First-principles data

## clean Cu(110) surface, full inhibitor layer of aniline (bound by aniline → C6H6N* + ½ H2), supercell area 1.08 nm², surface density 3.7 molecules per nm²
r2SCAN+rVV10 results
mean surface-adsorbate N-Cu bond length: 1.98 Å
mean surface-adsorbate C-Cu bond length: 2.29 Å
mean Bader charge of the largest adsorbed fragment of a molecule: -0.53 e
shift in the slab cell's dipole moment on inhibitor coverage, relative to the uninhibited surface (positive end towards vacuum counted as positive): 0.37 e Å

## dipolar dissociation (DD) channel e⁻ + BH(OH2) → H⁻ + [B(OH2)]⁺ + e⁻ (gas phase)
r2SCAN-D4//ωB97X-D3(BJ) results
remark: not checked against measurements; a structure keeps a stray imaginary mode; the neutral has a lower form
thermochemical threshold Eth(0 K): 9.27 eV